formula & space group & case & theory & surface formation energy [J/m^2] \\
\hline
Pt8Cu7In3 & Cmmm & (110) surface & r2SCAN+rVV10 & 1.98 \\
Ti4CoBe3 & R-3m & (10-14) face & r²SCAN & 2.51 \\
CdPdSn2O6 & Cmmm & (021) face & r2SCAN+rVV10 & 1.34 \\
HfZr2P & P42/n & (130) surface & r²SCAN & 1.92 \\
Li3Ti3Mo4Si4N16 & P-3m1 & (0001) surface & r²SCAN & 0.04 \\
YCo4B4 & P42/nmc & (103) face & r²SCAN & 2.29 \\
Ca2Sm3Pt3 & P63/mcm & (11-22) face & r²SCAN & 0.79 \\
V8GaC4 & C2/m & (31-1) face & r2SCAN+rVV10 & 2.77 \\